Compound, Symmetry, Case, Functional, Remark, Result
Li4Sr3Si2N6, C2/m, "P substituting for N (7-fold site), 1 in 18", DD-r²SCANH, -, theoretical largest spacing between adjacent energy levels near the Fermi level 3.847 eV; theoretical HOMO-LUMO energy gap ΔEHL 3.847 eV
Hf4GePN2 (11-20) surface, P-6m2, thickness t = 6.6 Å, r²SCAN+SOC, -, electronic DOS in a window of about ±0.2 eV centered on the Fermi energy 0.515 states/eV per atom
Ge7S3SeTe3, P1, "neutral Se antisite on the S site (site 2 of 3), 70-atom supercell", DFT-r2SCAN, -, theoretical HOMO-LUMO energy gap ΔEHL 0.122 eV
intermetallic MgPd3Au3, P63/m, -, DFT-HSE06, -, electronic DOS in a window of about ±0.4 eV centered on the Fermi energy 0.229 states/eV per atom
Sc2CrPt9, P4/mmm, -, DFT-PBEsol, -, electronic DOS in a window of about ±0.4 eV centered on the Fermi energy 0.788 states/eV per atom; DOS spin polarization near EF 34.49 %; maximum atom-resolved spin moment 2.609 Bohr magnetons
intermetallic FePt3, P63/mmc, "neutral Pt monovacancy, 24-atom supercell", DFT-HSE06, -, electronic DOS in a window of about ±0.4 eV centered on the Fermi energy 0.392 states/eV per atom; DOS spin polarization near EF -17.37 %; maximum atom-resolved spin moment 3.821 Bohr magnetons
intermetallic Ta2NbW4, Cm, "substitutional Hf impurity at the Ta site (8-fold site), substitution level 1/8", HSE12s, -, electronic DOS in a window of about ±0.4 eV centered on the Fermi energy 0.611 states/eV per atom
Heusler TiCo2Al, Fm-3m, -, EAM (force field), -, mean atomic volume 13.8 Å3/atom
Hf4ZrC4N, R3m, "substitutional Ti impurity at the Zr site, substitution level 1/4", DFT-HSE06, -, electronic DOS in a window of about ±0.4 eV centered on the Fermi energy 0.118 states/eV per atom
hafnium nickel arsenide (Hf3Ni4As4), P1, "substitutional Sn impurity at the As site (site 1 of 4), substitution level 1/12", DFT-PBEsol, -, electronic DOS in a window of about ±0.4 eV centered on the Fermi energy 0.387 states/eV per atom
CuO (copper monoxide), P42/mmc, "substitutional W impurity at the Cu site, substitution level 1/16", r²SCAN+rVV10, doubtful: it includes the strain energy of another functional's geometry, ΔE_sub -0.37 eV
NbSn2, I4/mcm, "(101) surface, 8.6 Å film", DFT-r2SCAN, -, average nearest-neighbour interatomic distance 2.784 Å; distance between the top and bottom atomic planes of the slab 7.164 Å; closest atom–atom distance 2.686 Å
intermetallic MnFePdNi (11-20) surface, P3m1, thickness t = 6.4 Å, DFT-PBEsol, doubtful, total magnetic moment per atom 0.95 Bohr magnetons per atom
intermetallic ZrCoZn4, Pmma, "neutral Zn monovacancy (next to 2 Co), 24-atom supercell, elemental reference states", DFT-HSE06, doubtful: it includes the strain energy of another functional's geometry, formation energy 1.41 eV
BaLa4FeCu4O13, P4/m, "neutral O monovacancy (next to 1 Cu and 1 Fe), 46-atom supercell", DFT-r2SCAN, -, electronic DOS in a window of about ±0.4 eV centered on the Fermi energy 0.136 states/eV per atom; DOS spin polarization near EF 8.59 %; maximum atom-resolved spin moment 3.712 Bohr magnetons
Co2Hf3Ge4, C2/m, "(010) surface, 6.0 Å film", DFT-PBEsol, -, electronic DOS in a window of about ±0.2 eV centered on the Fermi energy 0.790 states/eV per atom; DOS spin polarization near EF -17.08 %; maximum atom-resolved spin moment 0.654 Bohr magnetons
KRbNbBr2I4, C2, -, DFT-r2SCAN, -, ρ 4.236 g/cm^3; average nearest-neighbour interatomic distance 2.895 Å; unit-cell edge length a 10.39 Å; cell parameter along the b axis 11.76 Å; length of lattice vector c 7.674 Å; conventional unit-cell parameter β 132.3 °
Rb2ZrBr6, I4/m, -, r²SCAN+D3(BJ), -, theoretical largest spacing between adjacent energy levels near the Fermi level 3.108 eV; theoretical HOMO-LUMO energy gap ΔEHL 3.108 eV
SrYSe2F (100) surface, P4/nmm, thickness t = 8.1 Å, mBEEF, -, electron affinity 3.68 eV
InGa5PSb5, P3m1, "substitutional Si impurity at the Ga site (site 1 of 5), substitution level 1/20", DFT-r2SCAN, -, "unit-cell edge length a 4.318 Å; length of lattice vector c 21.16 Å; doped-site bond distance d_avg, averaged over the 4 nearest neighbours 2.623 Å; atomic volume change ΔΩ/Ω0 0.260 %"
cadmium zinc selenide (Cd2ZnSe3), P3m1, "substitutional Ag impurity at the Cd site (site 2 of 2), substitution level 1/8", DFT-HSE06, doubtful, net μ_spin per cell 0.000 Bohr magnetons; maximum atom-resolved spin moment 0.000 Bohr magnetons
ZnCdHg4S2Se4, Cm, -, N12, -, polycrystalline transverse sound velocity 1.564 km/s; Debye temperature ΘD from the average sound velocity 175.0 K
barium strontium titanium selenide (BaSrTiSe4), P21/m, "substitutional Nb impurity at the Ti site, substitution level 1/4", PBEsol+DMFT, -, maximum dynamically screened moment of a d shell in the paramagnetic state 0.879 Bohr magnetons; maximum instantaneous local moment of a d shell 1.762 Bohr magnetons
La5P4As, Immm, -, DFT-PBEsol, -, softest optical mode frequency at q = 0 (negative if unstable) 68.89 cm⁻¹